crystal & case & functional & remark & bond distance R(C–H) [Å] & minimum bond distance r$_{min}$(C–C) [Å] & largest bond length d(C–C) [Å] & bond distance R(C–Ru) [Å] & z − z(top heavy atom of the adsorbate-free surface) [Å] \\
\hline
α-cristobalite SiO2(101) with 4.9 single silanols per nm² & C atom (in C8H8O2Ru; bonded to H, 2 C and Ru; one of 4 alike) of the adsorbed product of the step Ru(chd)(CO)3 → Ru(chd)(CO)2* + CO (chd = 1,3-cyclohexadiene), coverage 0.61 per nm² & r²SCAN+rVV10 & the product may have lower forms & 1.09 & 1.45 & 1.52 & 2.12 & 3.6 \\